Calculated properties

tetragonal PdCaBN (P4/nmm, tetragonal), (100) facet, 13.1 Å thick layer; HISS; ionization potential (IP) 3.32 eV
monoclinic AuAsTe4 (C2/m, monoclinic), (010) facet, 6.3 Å thick layer; MGGAC; ionization potential (IP) 5.31 eV
monoclinic ordered Hf0.75Ti0.25S0.75Se1.25 (Pm, monoclinic), sheet, 2 monolayers; HSE06+D3(BJ); ionization potential (IP) 6.13 eV
monoclinic PbAgAsS3 (P2_1/c, monoclinic), (001) facet, 3.6 Å thick layer; PBEsol; ionization potential (IP) 5.10 eV
orthorhombic ScTeI (Pmmn, orthorhombic), sheet, 1 layer thick; HISS; ionization potential (IP) 5.91 eV
MoSTe, sheet; HSE06; ionization potential (IP) 5.55 eV
orthorhombic cadmium sulphide (Pmmn, orthorhombic), (010) facet, 6.4 Å thick layer; HSE06; ionization potential (IP) 6.50 eV [experiment: CdS (P63mc): ionisation energy 7.21 eV]
GaBNP, neutral vacant N site in a sheet, periodic cell with 32 atoms; HSE06 (remark: doubtful); ionization potential (IP) 4.40 eV
trigonal ordered InTe0.5Se0.5 (P-3m1, trigonal), sheet, 2 monolayers; r²SCAN+D3(BJ); ionization potential (IP) 5.75 eV
orthorhombic VCoO4 (Cmcm, orthorhombic), (110) facet, 13.5 Å thick layer; PBEsol (remark: doubtful); ionization potential (IP) 4.54 eV
cubic calcium fluoride, (311) facet, 8.2 Å thick layer; HSE06; ionization potential (IP) 8.47 eV [experiment: CaF2 (Fm-3m): ionisation energy 11.96 eV (printed as work function, Fermi energy plus half the gap)]
monoclinic Ba2GeNAs (P2_1/m, monoclinic), (010) facet, 8.4 Å thick layer; r2SCAN; ionization potential (IP) 2.89 eV
monoclinic CaOCl (C2/m, monoclinic), sheet, 1 layer thick; v2-sregTM; ionization potential (IP) 7.38 eV
orthorhombic SnAg2Se3 (Cmc2_1, orthorhombic), (010) facet, 7.3 Å thick layer; PBEsol; ionization potential (IP) 5.34 eV
tetragonal MgBaPF (P4/nmm, tetragonal), (101) facet, 7.8 Å thick layer; r2SCAN; ionization potential (IP) 4.50 eV
monoclinic Al2GaP2Sb (Cm, monoclinic), (010) facet, 6.0 Å thick layer; HSE12s+SOC; ionization potential (IP) 5.76 eV
orthorhombic ordered Cd0.6Zn0.4S0.4Te0.6 (Imm2, orthorhombic), (100) facet, 4.3 Å thick layer; HISS; ionization potential (IP) 5.80 eV
monoclinic ordered MoSe1.5Te0.5 (P2/m, monoclinic), sheet, 1 layer thick; r²SCAN+D3(BJ) (remark: doubtful); ionization potential (IP) 5.62 eV
Na4SnSe4 (P-421c), (001) surface, 3.6 Å film; r2SCAN; ionization potential (IP) 5.76 eV
rhombohedral WRaF6 (R-3m, rhombohedral), (11-20) facet, 7.6 Å thick layer; r2SCAN; ionization potential (IP) 3.84 eV
monoclinic ordered W0.5Mo0.5SeTe (Cm, monoclinic), sheet, 3 monolayers; MS2 (remark: doubtful); ionization potential (IP) 4.96 eV
GaAl3N2P2 (P3m1), (11-20) surface, 5.2 Å film; r2SCAN; ionization potential (IP) 5.61 eV
rhombohedral PdSrF6 (R-3m, rhombohedral), (11-20) facet, 3.6 Å thick layer; r2SCAN; ionization potential (IP) 8.61 eV
monoclinic ordered Pb2CdS1.5Se1.5 (C2/m, monoclinic), (010) facet, 18.5 Å thick layer; MS1; ionization potential (IP) 4.40 eV
orthorhombic SnSTe (Imma, orthorhombic), (110) facet, 5.5 Å thick layer; PBEsol; ionization potential (IP) 4.75 eV
Sb2Te5 (C2/m), sheet, 1 layer; HSE06+D3(BJ); ionization potential (IP) 5.51 eV
hexagonal ZnKP (P6_3/mmc, hexagonal), (11-20) facet, 4.0 Å thick layer; r2SCAN; ionization potential (IP) 3.25 eV
monoclinic Ga4NP2As (Cm, monoclinic), (010) facet, 7.4 Å thick layer; LDA; ionization potential (IP) 5.59 eV
orthorhombic ordered In0.5Ga0.5S0.5Se0.5 (Pmn2_1, orthorhombic), (100) facet, 3.9 Å thick layer; HSE06+D3(BJ); ionization potential (IP) 6.02 eV
ZnP2 (Pna21), (100) surface, 9.2 Å film; HSE06; ionization potential (IP) 5.34 eV
ZnInNO (Pca21), (100) surface, 5.9 Å film; SOGGA; ionization potential (IP) 5.00 eV
BaInAlTe4 (P4/nbm), (100) surface, 12.8 Å film; HISS+SOC; ionization potential (IP) 5.99 eV